DFT results

| compound | case | method | remark | result |
|---|---|---|---|---|
| free-standing (101) slab of polar orthorhombic (Pca21) Hf0.5Zr0.5O2 with 8 cation layers | polar c axis, alternating Hf and Zr planes, 1 O adsorbed as peroxide on each surface per 37 Å² cell | r²SCAN+rVV10 | not checked against measurements; includes the effect of the field from its faces' net charge; the bare film is only metastable; it may have no barrier to the lower form; only metastable | peroxide formation energy per added O, referenced to the clean slab and O2 (negative = exothermic) -0.408 eV |
| a free-standing (100) film of 6 cation layers cut from antipolar orthorhombic (Pbca) ZrO2 | indexed on a 10.1 × 5.3 × 5.1 Å cell, with 2 HF taken up on each face per 27 Å² cell | r²SCAN on r²SCAN+rVV10 geometries | not checked against measurements; the bare film is only metastable | E_ads per HF on the clean slab (negative if exothermic) -2.331 eV |